Calculated properties

At the r2SCAN meta-GGA level, Se on Si's site near the interface of pseudomorphic Si0.75Ge0.25 on Si(001) (2.1 Å into the Si0.75Ge0.25 from interface 1, site bonded to 4 Si) (remark: one site in one model; the same calculation in HSE06 missed its lab check) shows a thermodynamic charge transition level ε(+2/+1) referenced to the Si0.75Ge0.25 valence band maximum of 0.02 eV and a thermodynamic charge transition level ε(+1/0) referenced to the Si0.75Ge0.25 valence band maximum of 0.36 eV.
At the TASK level, H at an O vacancy near the interface of SiO2 with Si-strained Si0.75Ge0.25(001) (d_int = 0.4 Å (in a-SiO2, from interface #1)) (remark: one site in one model; one charge is only metastable; its rebonding leaves an atom further out short of a bond; its depth differs with its charge; the same calculation in HSE06 missed its lab check) shows a thermodynamic charge transition level ε(0/-1) referenced to the Si0.75Ge0.25 valence band maximum of 1.09 eV.
At the r2SCAN meta-GGA level, P-on-Si substitution near the interface of HfO2/SiO2 on Si0.75Ge0.25(001) coherently strained to Si (interface 1 (upper (001) face of Si0.75Ge0.25 under SiO2), 2.1 Å into Si0.75Ge0.25) (remark: one site in one model; one charge is only metastable; includes a wider rearrangement of the stack; the same calculation in HSE06 missed its lab check) shows a thermodynamic charge transition level ε(0/-1) referenced to the Si0.75Ge0.25 valence band maximum of 0.79 eV.